Computed values

[GGA-PBE] cubic Laves phase HfFe₂: crystallographic density D_x = 11.29 g/cc, energy relative to competing phases = -98 meV/atom, E_coh = 5.76 eV/atom, Fermi-level density of states = 0.67 per eV per atom
[r²SCAN] Y₂CuGe₆ in Amm2, #38: E_f = -0.44 eV/atom